Calculated properties

* intermetallic Ni3Al (Pm-3m), L12, pulled along [110], free to relax laterally and in shear: RPBE (remark: not checked against measurements) critical engineering strain ε_c at peak tensile stress 7.5 %
* one F atom on free-standing graphene with a four-atom hole (one C and its three neighbours) whose 6 rim atoms each carry one H, at the transition state for permeation: r²SCAN+rVV10 ω_max of the guest (harmonic, fixed sheet) 325 cm-1, 2nd highest harmonic wavenumber of the guest with the sheet frozen 248 cm-1
* monoclinic HfO2 (P21/c), N on O's site next to Sn on Hf's site, charge 0, spin 1/2, on the O site with 3 Hf at a mean 2.08 Å, about C1 symmetry, nucleus: Hf with 6 O at 2.04 to 2.25 Å and 1 N at 2.19 Å, 2.19 Å from the atom with the most spin: PBEsol on HSE06 geometries (remark: this charge is never the stable one; the isotropic part lacks core polarization) A_iso(¹⁷⁷Hf) -20.3 MHz, axial part (A∥ − A_iso)/2 of the ¹⁷⁷Hf hyperfine tensor -0.60 MHz
* hydroxylated bixbyite In2O3(111), with 3.4 bridging OH per nm², reaction O-H* + Ta(NMe2)5 → O-Ta(NMe2)4* + HNMe2 (first ligand exchange), 1.78 nm² cell: rev-vdW-DF2//r²SCAN+rVV10 (remark: not checked against measurements; charge probably enters the slab's conduction band, so it's sensitive to the k-mesh and method) E_rxn with the gaseous product still adsorbed, relative to the separated reactants -1.75 eV, energy required to desorb the gaseous product 0.56 eV
* short-circuited TiN(111)/ZrO2(001)/TiN(111) capacitor with a polar Pca2_1 film and Ti-terminated electrodes, 8 cation planes thick, rock-salt TiN strained to fit the film, abrupt single-domain model, polarization counted from cubic fluorite, with 1/2 O added for each outermost cation at its top interface, polarized away from the top interface, at the interface that the polarization points away from: r²SCAN+rVV10 (remark: not checked against measurements) distance between the film's outermost cation plane and the first electrode plane 2.82 Å, buckling of the interfacial electrode plane 0.14 Å, σ_Bader (electrode half next to the interface) 8.96 e/nm², average net Bader charge of the outermost O in the film -1.41 e, signed distance from the film's outermost cation plane to its outermost oxygen atom (outward positive) 1.65 Å
* reaction Mo((CH3)3CN)2(N(CH3)2)2* → Mo((CH3)3CN)2(CH3NCH2)(N(CH3)2)* + H* on Mo(321) precovered with 3.0 N(CH3)2 per nm², slab area 1.67 × 10⁻¹⁴ cm² per cell: optB88-vdW//rev-vdW-DF2 (remark: the same calculation in rev-vdW-DF2 missed its lab check on clean surfaces' barriers; any barrier to entering the layer is left out; further bonds break past the saddle) E_TS relative to the gas-phase reactant 0.58 eV
* alpha-quartz SiO2 (P3221), substitutional C impurity at the O site neighboring Cu at an interstitial site (C_O–Cu_i), μ_tot(q = 0) = 1 μB, μ_tot(q = -1) = 0 μB, q = -1 in a metastable atomic configuration: HSE06 hybrid DFT (remark: such barriers missed their lab check, and real ones can be far lower) classical thermal barrier for electron capture from the 1D configuration-coordinate model, starting charge state 0 0.45 eV, activation barrier for capture of an electron at charge 0, Marcus model 0.37 eV
* c-Si, substitutional Pt neighboring substitutional Sb (PtSi–SbSi), charge 0, spin 1/2, about Cs symmetry, nucleus: Si with 1 Pt at 2.30 Å and 3 Si at 2.32 to 2.41 Å, 2.3 Å from the atom with the most spin, mean of 2 alike: r²SCAN on HSE06 geometries net spin within the atom's Voronoi cell 0.054 electrons
* wurtzite GaN (P63mc), Ge on Ga's site next to Zn on Ga's site, charge 0, atom: Ge with 4 N at 1.85 to 1.89 Å, part of the defect: r²SCAN ΔSCF (remark: such values missed their lab check) Ge 2p core-level shift with respect to Ge_Ga in the +1 charge state -0.51 eV, initial-state contribution to the Ge 2p core-level shift relative to substitutional Ge on the Ga site in charge state +1 -0.51 eV, Ge 2p XPS shift due to final-state effects (referenced to germanium substituting for gallium in the +1 charge state) 0.00 eV
* amorphous In-Ga-O with In:Ga = 1:1, hydroxyl's O at interstitial H (charge +1): r2SCAN meta-GGA (remark: such values missed their lab check; a learned potential made the glass; some sites include a lasting rearrangement of the glass) mean ¹⁷O abs(C_Q), 5 sites bonded to 3 In 4.92 MHz, average absolute ¹⁷O quadrupole coupling constant C_Q for the 9 sites where O is bonded to 1 In and 1 Ga 5.88 MHz
* oxygen vacancy in amorphous In–Ge–O (In:Ge = 5:1), 10-site average, 4 In around the O site, Fermi level at the CBM, chemical potential from ½O2: HSE06 hybrid DFT (remark: a learned potential made the glass; not checked against measurements) energy of formation for charge state +2 2.46 eV
* amorphous multicomponent oxide with In, Ga and Zn cations in a mole ratio of 5:1:6, O atom (bonded to 2 In and 2 Zn; 3.93 Å from the defect) at interstitial H (charge +1; as a hydroxyl; nearest metals Zn at 2.5 Å, Zn at 2.5 Å, Zn at 2.5 Å, Zn at 2.6 Å and Zn at 2.8 Å): r2SCAN meta-GGA (remark: not checked against measurements; a learned potential made the glass; includes a lasting rearrangement of the glass; without the cell's charged background, about 0.2 eV higher per unit of positive charge; with the core hole its sign may differ) initial-state O 1s binding energy relative to the average for oxygen in the defect-free film 0.22 eV, initial-state O 1s core-level shift (CLS) from the same atom's binding energy in the pristine structure 0.14 eV
* Si3H8 adsorbed on Si-terminated IrSi(011) (axes b < a < c) precovered with 2.5 CH2CHCH2 per nm², slab area 1.57 × 10⁻¹⁴ cm² per cell: r²SCAN+rVV10//rev-vdW-DF2 (remark: the same calculation in rev-vdW-DF2 missed its lab check on clean surfaces; it may split as it lands) adsorption energy E_ads (negative = bound) -0.45 eV
* H-covered Ru(0001) (θ = 1 ML, fcc sites), surface Ru atom (bonded to 3 H and 9 Ru, and to Si of the adsorbate; 0.3 Å above the adsorbate-free surface's top heavy atom; one of 2 alike) beside reacted SiH2(NEt2)2 (turned into C8H23N2Si (with H from the slab, on Ru)), coverage 0.63 × 10¹⁴ cm⁻²: PBEsol ΔSCF on r²SCAN+rVV10 geometries (remark: its lab check passed, but had no case like this; other products may be lower) binding energy of the Ru 3d5/2 photoemission line (zero at the Fermi level, calibrated using one measured line) 279.93 eV, XPS chemical shift of Ru 3d5/2 from the substrate component -0.06 eV
* interstitial O near the interface of monoclinic HfO2(001) on amorphous SiO2, 0.1 Å into the amorphous SiO2 from interface 2, bonded to 2 Si at charge 0, bonded to 2 Si at charge -2: TASK (remark: one site in one model; a metastable level in HSE06; the defect moves or rebonds away from this site; its depth differs with its charge; the same calculation in HSE06 missed its lab check) trap level E_t(0/-1) above E_V of monoclinic HfO2 1.04 eV
* Pd_5/F-TiN(111) (full F layer on the next N sites), most favorable stacked or standing-up configuration: r²SCAN+rVV10 (remark: an idealized termination) shortest Pd-Pd bond length in the cluster 2.52 Å, minimum distance to surface F atoms 2.60 Å, Bader charge transfer from the cluster to the support (positive when the cluster loses electrons) 0.36 e, cluster net spin magnetic moment from Hirshfeld analysis 2.2 μ_B, binding energy of the cluster to the surface, relative to the free cluster in the same frozen geometry (positive if bound) 1.04 eV